{"formula": "Ag + Re system (two neutral atoms in free space)", "case": "energetically lowest electronic state obtained", "xc": "scalar-relativistic r²SCAN", "energy of the HOMO with the atoms 1.5 Å apart [eV]": -4.61, "energy of the HOMO with the atoms 1.6 Å apart [eV]": -4.22, "energy of the HOMO with the atoms 1.8 Å apart [eV]": -3.77, "energy of the HOMO with the atoms 2 Å apart [eV]": -4.03, "energy of the HOMO with the atoms 2.2 Å apart [eV]": -4.11, "energy of the HOMO with the atoms 2.4 Å apart [eV]": -4.13}
{"formula": "OH-terminated amorphous Ta₂O₅ (4.7 OH nm⁻²)", "case": "reaction C5H13O3Si* + H2O → C5H14O3Si + OH* at a full inhibitor layer of trimethoxy(propyl)silane (bound by Si(nPr)(OMe)3 + H* → SiC5H13O2* + CH4O; 1.6 per nm²), 1.27 nm² supercell, gas pressure 10 Pa", "xc": "transition-state theory on r²SCAN+rVV10", "remark": "this method missed its lab check on layers' densities and losses; one patch of a glass that a learned potential made; the slab has a lower form", "base-10 logarithm of the product desorption rate constant in s⁻¹ at 250 °C": 6.5, "log10 of the reactive sticking coefficient at 250 °C": -9.4}
{"formula": "the gas-phase dissociative electron attachment e⁻ + MoCl(NCMe) → MoCl⁻ + MeCN", "case": "NCMe: acetonitrile", "xc": "ωB97M-V//ωB97X-D3(BJ)", "remark": "not checked against measurements; a ground state's spin is unsure", "thermodynamic threshold energy at 0 K [eV]": 0.20}
{"formula": "I2 adsorbed on Si-terminated IrSi(011) (axes b < a < c)", "xc": "RPBE//rev-vdW-DF2", "remark": "the same calculation in rev-vdW-DF2 missed its lab check; some starts fell apart, so it may be short-lived", "energy of adsorption (negative = exothermic) [eV]": -0.56, "E_form using HI gas and H₂ gas as references [eV]": -0.49}
{"formula": "Ni grain-boundary diffusion in fcc Cu along the Σ5 (310)[001] symmetric tilt boundary", "xc": "r²SCAN", "remark": "this method missed its lab check", "energy difference between substitutional Ni and the most stable state of Ni there [eV]": 0.00, "relative stability of the Ni_Cu–V_Cu pair (energy above the most stable Ni state there) [eV]": 0.69, "energy difference between the Ni interstitial or interstitialcy and the most stable state of Ni there [eV]": 0.30}
{"formula": "W impurity at the (112̄3) symmetric tilt boundary with [11̄00] tilt axis in hexagonal close-packed Ru", "case": "solute replacing Ru at 0.6 Å from the GB plane, coverage of 1 atom per 0.83 nm²", "xc": "r²SCAN", "remark": "this method missed its lab check", "segregation energy ΔE_seg from a bulk Ru substitutional site (negative if bound) [eV]": -0.24}
{"formula": "Si₂Cl₆/a-Si₃N₄ (4.3 NH₂ nm⁻², 4.3 NH nm⁻²)", "case": "coverage 0.86 × 10¹⁴ cm⁻², molecular state", "xc": "rev-vdW-DF2//r²SCAN+rVV10", "remark": "not checked against measurements; one small patch, and a learned potential made the glass; the surface is metastable, as it has a lower form", "adsorption energy, defined as E(adsorbate/surface) − E(surface) − E(free adsorbate) [eV]": -0.94}
{"formula": "amorphous In-Ga oxide (In:Ga = 3:1)", "case": "O atom (bonded to 4 In; 2.86 Å from the defect) at an O vacancy holding two H (charge 0; as two H on metals; the missing O was bonded to 2 In and 2 Ga; nearest metals Ga at 2.1 Å, In at 2.1 Å, Ga at 2.2 Å, In at 2.5 Å and Ga at 3.3 Å)", "xc": "r²SCAN", "remark": "not checked against measurements; a learned potential made the glass; with the core hole its sign may differ", "initial-state chemical shift of the O 1s binding energy from its mean in the defect-free film [eV]": 0.30, "initial-state ΔBE(O 1s) vs. the same atom without the defect [eV]": 0.12}